First-principles data

LuCuSn (P6_3mc) | DFT (r2SCAN) | reflectance (450 nm) 50 % | reflectance (550 nm) 58 % | reflectance (633 nm) 58 % | reflectance (650 nm) 57 %